Compound, Symmetry, System, Method, Remark, Result
GeSi2, Cm, -, PBE, -, calculated smallest direct gap 0.552 eV
Al1 Ba1 Ge1 H1, P3m1, "uniaxial [0001] strain of -2.25%, laterally clamped", PBEsol, doubtful, static dielectric constant 20
O1 Sb4 Se4 Te1, Cm, "(100) in-plane biaxial strain of -1.5%, no out-of-plane cell relaxation", PBE+D3(BJ), -, calculated band gap 0.0 eV
HT-LiCoO₂, -, (0001) in-plane biaxial strain of +2%, PBE, doubtful, mean electronic relative permittivity 8.855; long-wavelength refractive index (mean over directions) 2.976